Crystal  Symmetry  Theory  Remark  Result
intermetallic Mn5Ga2  I4/mmm, No. 139  PBEsol  -  calculated density 8.53 g/cm³; DOS(E_F) 0.83 per eV per atom
strontium tungsten germanide SrW4Ge  Pmma, No. 51  r²SCAN  -  calculated density 12.24 g/cm³; formation energy with respect to competing phases 66 meV per atom; cohesive energy of the solid 6.43 eV atom⁻¹; DOS(E_F) 0.45 per eV per atom
lanthanum titanium gold oxide La2TiAu4O2  Ccce, No. 68  r²SCAN  -  magnetic moment per atom 0.00 μB/atom
intermetallic Ni2Pd11Sn3  P4/mmm, No. 123  r²SCAN  the magnetic order is undecided  magnetic moment per atom 0.19 μB/atom